Fe(100) surface by RPBE -> Fe d-band center relative to E_F, topmost layer -1.15 eV